DFT results

We ran LDA on silicon-doped HfO2, antipolar orthorhombic phase (Pbca), dopant concentration 6.25% of cation sites (lattice-matched to the polar phase's (111) plane under -3% biaxial strain, own minimum-energy orientation, cation disorder from a single Hf30Si2O64 SQS) (remark: not checked against measurements) and found that its theoretical energy band gap (counting any defect levels) is 3.79 eV. When a vacancy on Ga's site in zinc-blende GaAs (F-43m) (charge -3, no free-carrier scattering, 1e20 defects/cm³) is calculated with r²SCAN + T-matrix and Boltzmann transport (remark: this method missed its lab check on dopants that give free carriers; the defect's scattering is probably a little low; the change in the bonds probably reaches beyond the atoms calculated; a lower structure may have been missed; this charge state may not be the stable one), the lattice contribution to the thermal conductivity at 200 K is 24.8 W m⁻¹ K⁻¹, the lattice contribution to the thermal conductivity at 400 K is 15.4 W m⁻¹ K⁻¹ and the lattice contribution to the thermal conductivity at 600 K is 11.4 W m⁻¹ K⁻¹. When an O atom (neighbours Zn at 1.98 Å (which has 4 O), Zn at 1.99 Å (4 O), In at 2.12 Å (5 O), In at 2.20 Å (4 O); 2.84 Å from the defect) at an O vacancy (charge +1; the missing O was bonded to 4 In; nearest metals In at 1.9 Å, In at 2.2 Å, In at 2.3 Å, In at 2.4 Å and Ga at 3.4 Å) in amorphous InGaZnO_x (In/Ga/Zn molar ratio 3/1/2) is calculated with HSE06 on r²SCAN geometries (remark: not checked against measurements; a learned potential made the glass; it may ionize in a larger cell), the isotropic component of the ¹⁷O hyperfine tensor is -98.0 MHz, the principal ¹⁷O HFCC (smallest in magnitude) is -80.0 MHz, the principal ¹⁷O HFCC (middle in magnitude) is -81.0 MHz and the largest-magnitude ¹⁷O A-tensor principal component is -133 MHz. When Si–Ge bond cleavage in SiH2(OH)-Ge(GeH3)3 (a cluster model of SiGe) by F⁻ in aqueous solution (3 extra explicit H2O, [etchant] = 1 M, associative pathway) is calculated with ωB97M-V/C-PCM//B3LYP-D4 (remark: this method missed its lab check), the relative Gibbs energy of the post-reaction complex (25 °C, separated reactants as zero) is -35.5 kJ mol⁻¹. When cleavage of the Si–O bond in Si(OSiH3)2(CH3)-OSiH3, a molecular model of low-k organosilicate glass, by aqueous HCl (with 3 extra waters treated explicitly, 1 mol L⁻¹ preassembled etchant, direct pathway involving no adduct) is calculated with ωB97M-V/SMD//B3LYP-D4 (remark: this method missed its lab check), the ΔG of the reactant complex vs. separated reactants (25 °C) is 34.9 kJ mol⁻¹, the ΔG(TS) vs. isolated reactants at 25 °C (Si–Cl formation, Si–O scission, 2 H transfers) is 88.5 kJ mol⁻¹ and the relative Gibbs energy of the post-reaction complex (25 °C, separated reactants as zero) is 67.0 kJ mol⁻¹. When α-cristobalite SiO2(101) carrying 4.9 Q3 silanols per nm², with 0.6 OH per nm² exchanged for F (lateral cell area of 1.63 nm²) is calculated with HSE06//r²SCAN+rVV10, the vacuum-level shift ΔE_vac from the unmodified surface, with the slab-interior potential as reference is 0.07 eV. We ran RPBE ΔSCF on r²SCAN+rVV10 geometries on a Ru atom (bonded to 7 C, and to 4 Mo of the surface) of intact adsorbed (2,4-dimethylpentadienyl)(ethylcyclopentadienyl)ruthenium on clean Mo(110) (areal coverage of 0.89 per square nanometer) (remark: its lab check passed, but had no case like this; partly dissociated, with a bond stretched by over 18%; its calibration, in a metal, may not carry over; less sure for a transition metal in a compound) and found that its Ru 3d5/2 XPS peak position on a Fermi-referenced binding-energy scale calibrated with one measured line is 279.78 eV. We ran rev-vdW-DF2 on solid Zr(C7H7)(C5H4Me) (C7H7 has SMILES C1=CC=C[CH-]C=C1) (4 formula units per primitive cell of the P21/c molecular crystal) and found that its density ρ is 1.650 g/cm^3, its unique-axis lattice constant is 8.216 angstrom and its frequency of the lowest optical mode at the Γ point is 24 cm⁻¹. We ran ωB97M-V//ωB97X-D3(BJ) on the gas-phase dissociation MoH5⁺ (rearranged) → MoH4 + H⁺ (remark: not checked against measurements) and found that its dissociation energy (T = 0 K) is 8.16 eV. We ran r²SCAN+rVV10 on rev-vdW-DF2 geometries on an ordered monolayer of the alkyne C14H26 (Si-H* + R-C≡CH → Si-CH=CHR*, R = dodecyl) on H-capped Si(111) (every first-layer Si bearing a single H) (3.91 molecules/nm², 2 per cell) (remark: this kind of calculation missed its lab check; such changes were mostly too negative) and found that its coating-induced work function change Δφ from the vacuum level shift under flat-band conditions is -0.99 eV. We ran a collision-limit estimate on ωB97M-V//PBE0-D3(BJ) on the gas-phase reaction Se(vinyl)2 → Se(vinyl) + vinyl (remark: not checked against measurements) and found that its common logarithm of an upper bound on the high-pressure-limit rate constant in s⁻¹ at 200 °C is -13.8, its common logarithm of an upper bound on the high-pressure-limit rate constant in s⁻¹ at 300 °C is -8.1 and its common logarithm of an upper bound on the high-pressure-limit rate constant in s⁻¹ at 400 °C is -4.1. We ran CCSD(T)//ωB97X-D3(BJ) on the dissociation of AlHFCl into AlHCl and F in the gas phase (remark: not checked against measurements) and found that its bond dissociation energy at 0 K is 6.78 eV. We ran PBEsol on r²SCAN+rVV10 geometries on a free-standing (111) film of 5 cation layers cut from polar orthorhombic (Pca21) Hf0.5Zr0.5O2 (polar axis c, Hf and Zr in alternate planes, with 1 HF taken up on each face per 45 Å² cell) (remark: not checked against measurements; sensitive to the arrangement of H) and found that its E_vac at the face with positive polarisation charge referenced to E_vac at the face with negative polarisation charge is -1.36 eV. We ran B2GP-PLYP-D3(BJ)//ωB97X-D3(BJ) on the gas-phase dissociative ionization e⁻ + Mo(SiMe3)F5 → Mo(SiMe3)F4⁺ (rearranged) + F + 2 e⁻ (remark: not checked against measurements; the neutral has a lower form) and found that its thermochemical threshold Eth(0 K) is 10.45 eV. We ran DD-r²SCAN on an oxygen divacancy in sinoite (N2OSi2) (ground-state configuration in each charge state) (remark: not checked against measurements) and found that its lowest principal value of the force dipole tensor at defect charge q = 0 (positive when it dilates the crystal) is -38.0 eV, its intermediate principal elastic dipole component, charge 0 (sign convention: positive = expansive) is -10.5 eV and its highest principal component of the elastic dipole tensor, P_max (charge state 0, positive for expansion of the host) is -7.1 eV. We ran r²SCAN on r²SCAN+rVV10 geometries on a surface Ru atom (bonded to H, O and 9 Ru, and to C of the adsorbate; 1.0 Å below the adsorbate-free surface's top heavy atom) beside the adsorbed product of the step RuCp2 → C10H9Ru* + H* (RuCp2 dissociates at a C-H bond of a ring) on O(2×2)/Ru(0001) surface with hcp-site O at 1/4 ML coverage (areal coverage of 0.99 per square nanometer) (remark: the product may have lower forms) and found that its ground-state q_Bader(Ru) is 0.39 e and its Bader charge on Ru in the core-hole state, including the charge of the hole is 0.05 e. When the gas-phase dissociative ionization e⁻ + Si(nPr)F3 → Si(nPr)F2 + F⁺ + 2 e⁻ is calculated with CCSD(T)//ωB97X-D3(BJ) (remark: not checked against measurements), the thermochemical threshold Eth(0 K) is 24.44 eV. When the intermediate in the aqueous cleavage of the P-O bond of PO(OH)2-OSi(OH)3 (a cluster model of phosphosilicate glass) by HF2⁻ (3 further explicit waters, etchant at 1 mol/L, associative path; at this point: adduct) is calculated with ωB97M-V/SMD//B3LYP-D4, the Wiberg bond index of the P–O bond to the leaving group is 0.60, the IAO net charge q(P) of the central atom is 2.25 e, the q_IAO(leaving O) is -1.02 e and the Wiberg bond index of the newly formed P–F bond is 0.43. We ran r2SCAN on an O atom (bonded to 2 In and 1 Ga; 3.57 Å from the defect) at interstitial H (charge -1; as a hydroxyl; nearest metals Ga at 2.4 Å, In at 2.6 Å, In at 2.7 Å, Ga at 2.7 Å and Ga at 2.9 Å) in a-InGaZnO4 (low density, 5.53 g/cc) (remark: such values missed their lab check; a learned potential made the glass; metals trap two of the electrons, and in HSE06 such forms are almost never as stable as charge +1) and found that its ¹⁷O C_Q is 3.36 MHz and its EFG asymmetry parameter η is 0.35. We ran r²SCAN+rVV10//rev-vdW-DF2 on the decomposition of surface-bound PFO to surface-bound PF and oxygen adatom on Rh(111) (remark: the same calculation in rev-vdW-DF2 missed its lab check; the slab's lower magnetic state isn't used) and found that its activation energy (Ea) relative to the adsorbed reactant state is 1.40 eV. We ran optB88-vdW//rev-vdW-DF2 on the reaction Si(CH3)2(OCH(CH2N(CH3)2)(CH3))* → dmap* + Si(CH3)2* on Cu(111) (dmap: 1-dimethylamino-2-propoxide) (remark: not checked against measurements) and found that its ΔE_rxn (species adsorbed separately) is 0.83 eV. We ran ωB97M-V//ωB97X-D3(BJ) on the gas-phase dissociative ionization e⁻ + AlH2Ph → AlH2 + Ph⁺ + 2 e⁻ (remark: not checked against measurements) and found that its thermochemical threshold Eth(0 K) is 12.14 eV. When nickel–aluminum divacancy in Ni-Al compound Ni5Al3 (Cmmm) (with b the longer of the a and b axes) is calculated with r²SCAN + transition-state theory with r²SCAN vibrations (remark: this method missed its lab check on diffusion in compounds; a lower path may exist), the log₁₀ of the defect's own diffusivity parallel to b (cm²/s, not multiplied by defect concentration) at 300 °C is -14.0. We ran LAK on r²SCAN geometries on an O atom (neighbours Ga at 1.81 Å (which has 4 O), Zn at 1.90 Å (4 O), Zn at 1.91 Å (4 O); 3.33 Å from the defect) at an O vacancy holding one H (charge +1; as H on metal; the missing O was bonded to 3 In and 1 Zn; nearest metals In at 1.9 Å, Zn at 2.0 Å, In at 2.5 Å, In at 3.1 Å and Zn at 3.5 Å) in amorphous InGaZnO_x (In/Ga/Zn molar ratio 4/2/3) (remark: such values missed their lab check; a learned potential made the glass) and found that its ¹⁷O C_Q is 4.29 MHz and its EFG asymmetry parameter η is 0.85. We ran r²SCAN on r²SCAN+rVV10 geometries on a free-standing (011) film of 8 cation layers cut from non-polar orthorhombic (Pbcn) ZrO2 (indexed on a 5.0 × 5.6 × 5.2 Å cell, bare) (remark: not checked against measurements; the Pbcn crystal isn't quite a minimum; the film left that phase as it relaxed, and what it became depends on the search) and found that its surface excess energy per unit area relative to the parent crystal, averaged over both sides is 1.614 J/m^2, its energy measured from that of the bulk P21/c monoclinic structure is 609.9 meV per cation and its absolute difference in E_vac between the top and bottom surfaces is 0.01 eV. When the etch step HCl(g) → Cl (on 1 Ti) + H (on 1 O) (HCl splitting its H-Cl bond, starting over Ti and O) on clean TiO2-terminated (001) surface of tetragonal SrTiO3 (lateral cell area of 1.21 nm²) is calculated with r²SCAN+rVV10, the difference in zero-point vibrational energy between the product and the separated reactants is 0.16 eV. When the aqueous oxidation of the Si-H bond of Si(SiH3)(CH3)(OH)-H (a cluster model of silicon with carbon) by peracetic acid (3 additional explicit water molecules, 1 M etchant, stepwise oxidation) is calculated with LC-ωPBE-D3(BJ)/SMD//B3LYP-D4 (remark: this method missed its lab check; a lower path may exist), the ΔG‡(25 °C, largest rise from reactants or any earlier minimum) is 138.9 kJ mol⁻¹ and the common logarithm of the transition-state theory (TST) rate per bond per second in 1 molar etchant at 25 °C is -11.5. We ran r2SCAN on layered hexagonal (held flat) GaN with Sc on 41.7% of the cation sites (clamped to the wurtzite phase's (0001) plane at -2% biaxial strain, one quasi-random Ga28Sc20N48 cell) (remark: not checked against measurements) and found that its relative energy with respect to the wurtzite film is 392.1 meV per formula unit. We ran HSE06 on V_O near the a-HfO2/a-In3GaZn2O8 interface (interface 1, depth 4.4 Å into a-HfO2, 3 hafnium neighbors) (remark: one site in one model; one charge is only metastable; the defect moves or rebonds away from this site; not converged with the cell's size; a lower structure may be missing; this method missed its lab check; includes rebonding) and found that its vertical defect level above the valence band edge of amorphous In3GaZn2O8, charge state +1 to +2 is 1.39 eV and its ΔQ (+2/+1) is 17.0 amu^½ Å. We ran r2SCAN on an interstitial O atom in a stack of amorphous SiO2 between two Ru(0001) electrodes, with 1.1 excess O atoms per nm² (distance to the outermost electrode plane 1.1 Å, interface 2, sheet density 10.5×10¹³ cm⁻²) (remark: one site in one model; only its sign was checked against measurements) and found that its ΔSBH for electrons (positive = increase in effective work function) is 0.08 eV. When a B dopant on a C site complexed with an O interstitial in 4H-CSi (ground-state configuration in each charge state) is calculated with r2SCAN (remark: not checked against measurements), the relaxation volume for q = +2, EF at the VBM is 12.1 Å^3, the relaxation volume at charge +2, Fermi level at the bottom of the conduction band is 12.8 Å^3, the biaxial strain coefficient of the formation energy ((001) plane, tensile strain positive) in charge state +2, Fermi energy at the valence-band maximum is -417 meV/%, the dE_f/dε for uniaxial stress ∥ [100] (ε > 0 in tension, q = +2, EF = E_VBM, min. over orientations) is -198 meV/% and the maximum strain derivative of the defect formation energy over orientations, uniaxial tension along [100], charge state +2, Fermi level at the VBM is -105 meV/%. We ran rev-vdW-DF2//r²SCAN+rVV10 on the reaction CH3* + H* → CH4(g) (recombinative desorption) at neighbouring atoms of two dimers in one row (Ge-CH3 and Ge-H) on Si(001) 2×1 surface without co-adsorbates (2.36 nm² slab cell) (remark: r2SCAN+rVV10 missed its lab check on barriers; the reference surface relaxed to a lower form) and found that its activation barrier is 1.93 eV and its reverse activation barrier measured from the adsorbed final state is 1.71 eV.